Formula, Space group, Method, Remark, net magnetization [μB/atom]
Li₂Ga₂GeS₆, Fdd2, r2SCAN, -, 0.00
ScSbO₄, C2/c, HSE06, -, 0.00
CaIrB, Cmce, r2SCAN, -, 0.00
Hf₂CH₂, P-3m1, r2SCAN, -, 0.00
Ca16IrSi7O32, Cm, r2SCAN, -, 0.05
Nb48GaSi15, P1, r2SCAN, -, 0.00
Ba2MnO3, C2/c, HSE06, -, 0.00
SrNb2O6, Pbam, r2SCAN, -, 0.00
CaMg7Cd8Te4Se12, P1, HSEsol, -, 0.00
Mo3B, Cmcm, r2SCAN, -, 0.00
La₈Sc₇VO₂₄, P-1, HSE06, the magnetic order is undecided, 0.05
MgAl2Te4, R-3m, rev-vdW-DF2, -, 0.00